Simulation summary

r²SCAN+U predicts that LaCu2O4 (space group C2/c) has an E_form of -1.9 eV atom⁻¹.